Ca3PtGa3 intermetallic in C2/m, No. 12
functional: r²SCAN
formation enthalpy: -0.72 eV atom⁻¹

Bi2SF4 in P42/mnm, No. 136
functional: r2SCAN shifted to the HSE06 gap
static refractive index n(0): 2.64
clamped-ion dielectric permittivity ε(∞): 6.99
index of refraction at 589 nm: 2.93
birefringence Δn at long wavelengths: 0.243
birefringence Δn at 589 nm: 0.424
direct-transition absorption onset at α = 1 × 10⁴ cm⁻¹: 2.55 eV

ZrGa6Al intermetallic in Cmmm, No. 65
functional: r²SCAN
hyperbolic spectral bandwidth Δ(ħω): 0.00 eV
average interband ε₂ between 800 and 2500 nm: 69

HfTaB4 in P6/mmm
functional: r²SCAN
average net Bader charge per Hf atom: 1.66 e
average net Bader charge per Ta atom: 1.54 e
average net Bader charge per B atom: -0.80 e

Zr6Sb2P in P-62m, No. 189
functional: r²SCAN
reflectivity for light of wavelength 450 nm: 40 %
reflectivity for light of wavelength 550 nm: 56 %
reflectivity for light of wavelength 633 nm: 61 %
reflectivity for light of wavelength 650 nm: 60 %

terbium erbium tungsten nitride TbErW2N6 in C2/c, No. 15
functional: r2SCAN shifted to the HSE06 gap
static refractive index n(0): 2.56
clamped-ion dielectric permittivity ε(∞): 6.55
index of refraction at 589 nm: 2.71
birefringence Δn at long wavelengths: 0.119
birefringence Δn at 589 nm: 0.128
νd: 14

Ti4Te5S in C2/m, No. 12
functional: r²SCAN
unscreened plasma energy of the conduction electrons: 2.25 eV
smallest principal value of unscreened ħω_p: 0.90 eV
energy of the lowest plasmon mode: 18.38 eV
solar absorptance of an opaque sample: 51 %
fraction of daylight transmitted by a 10-nm-thick film: 34 %
hyperbolic spectral bandwidth Δ(ħω): 0.05 eV

silver rhodium fluoride AgRhF5 in C2/c, No. 15
functional: r²SCAN
free-carrier plasma frequency: 0.80 eV
rms electron group velocity at EF: 1.15 ×10⁵ m/s
ρ·λ: 94.8 ×10⁻¹⁶ Ω m²
ωp,min: 0.36 eV
ħω_p (max): 1.19 eV
product of bulk resistivity and mean free path (ρ0λ) along the optimal axis: 45.1 ×10⁻¹⁶ Ω m²

Hf3RhIr2Al3 intermetallic in P-62m, No. 189
functional: r²SCAN
N(EF): 0.45 per eV per atom

Ba2Ir2In3Sn in Cm
functional: r²SCAN
main component Vzz of the EFG tensor at Sn: 11.8 ×10²¹ V/m²
EFG asymmetry (Sn): 0.38

FeNiIr2 intermetallic in I4/mmm, No. 139
functional: r²SCAN
unscreened plasma energy of the conduction electrons: 4.28 eV
smallest principal value of unscreened ħω_p: 3.69 eV
localized surface plasmon resonance quality factor −ε1/ε2 at 633 nm: 0.44
solar absorptance of an opaque sample: 26 %
fraction of daylight transmitted by a 10-nm-thick film: 10 %
hyperbolic spectral bandwidth Δ(ħω): 0.00 eV

half-Heusler RuHfSb
functional: r²SCAN
wavelength of the reflectance dip: 570 nm
reflectivity at the dip: 21 %